Calculated properties

In2NSb in Cm (-3.6% strain applied along the [100] axis) was studied in PBEsol, where its volume equals 23 Å³ per atom.